Calculated properties

## zinc-blende InSb [F-43m], -2% uniaxial strain along [110]
HSE results
remark: doubtful: the k-mesh, or the interpolation on it, may be too coarse
computed minimum direct band gap: 0.304 eV
axial stress under uniaxial loading (tensile positive): -1.420 GPa
experimental value: unstrained InSb (zincblende, F-43m): band gap = 0.18 eV (298 K)